Simulation summary

Task: estimate the r2SCAN+SOC result for a neutral interstitial H atom in Pt3 Ti4 (R-3) (28-atom host supercell).
Answer: density of states within about 0.4 eV of the Fermi level 0.941 states/eV per atom

Task: estimate the DFT-LDA result for Ga2 In1 Mg5 Y8 (I4mm) (well-separated dopants).
Answer: density of states within about 0.4 eV of the Fermi level 0.833 states/eV per atom